Fe2CoB2 [P2/m] was studied in MGGAC, where its magnetic moment equals 1.39 μB/atom. trigonal MnTeF [P3m1, trigonal] was studied in r²SCAN+rVV10 (remark: not the ground state), where its density of states within about 0.2 eV of the Fermi energy equals 0.248 states/eV per atom, its Fermi velocity averaged over the Fermi surface equals 7.519 10⁵ m/s, its near-EF spin polarization equals 22.46 % and its maximum spin magnetic moment on a single atom equals 4.220 μ_B. monoclinic ordered Ba0.5Sr0.5ScTe3 [Cm, monoclinic] was studied in DFT-PBEsol, where its Hill-averaged shear modulus GH equals 11.17 GPa, its Young's modulus (Voigt–Reuss–Hill average) equals 29.11 GPa, its highest phonon frequency at q = 0 for the cell used in the calculation equals 222.5 1/cm, its excess enthalpy over a mechanical mixture of C2/m BaScTe3 and C2/m SrScTe3 equals 2.415 meV atom⁻¹, its ν (Hill average) equals 0.303 and its longitudinal acoustic velocity (polycrystalline average) equals 2.802 km s⁻¹. Within DFT-PBEsol, tetragonal platinum(II) sulfide (sheared by +0.75% between the [110] and [001] axes) is found to have a lowest q = 0 optical phonon frequency ν_opt (minus sign if imaginary) of 107.8 1/cm.